Simulation summary

monoclinic (P21/c) Hf0.5Zr0.5O2 with Ba on 3.12% of the cation sites and compensating vacancies on 1.56% of the O sites (clamped to the polar phase's (001) plane at -3% biaxial strain, in its own lowest orientation, one quasi-random Zr16Hf15BaO63 cell) was studied in r2SCAN+rVV10, where its Z*(Ba), mean equals 2.91 e, its Z*(Hf), mean equals 5.19 e, its Z*(Zr), mean equals 5.26 e and its Z*(O), mean equals -2.62 e.